Calculated properties

| Compound | Space group | System | Theory | Remark | Number of singly occupied orbitals in the +2 charge state | Number of singly occupied orbitals in the +1 charge state | Number of singly occupied orbitals in the 0 charge state | μ_Zn in the PAW sphere at defect charge state q = +1 [μ_B] |
|---|---|---|---|---|---|---|---|---|
| Ga₇AlAs₈ | F-43m | interstitial Zn, an ordered alloy | r²SCAN | the spin is unsure; a lower state may be missing | 0.0 | 1 | 0.0 | 0.22 |